Computed values

Calculations on Pt2S3Se3Ti (P3m1) with HSE06+D3 yield an a-axis lattice constant of 3.567 Å, a cell parameter along the c axis of 16.92 Å, a theoretical density of 6.867 g/cc, a ⟨d_NN⟩ of 2.434 Å, a distance from platinum to the closest atom in its first coordination shell of 2.390 Å and a longest Pt–neighbour distance in the first coordination sphere of 2.459 Å.

Calculations on Al4AsCu2PSe4 (C222) with r²SCAN yield an a-axis lattice constant of 5.548 Å, a unit-cell parameter b of 16.84 Å, a cell parameter along the c axis of 5.549 Å, a theoretical density of 4.207 g/cc and a ⟨d_NN⟩ of 2.396 Å.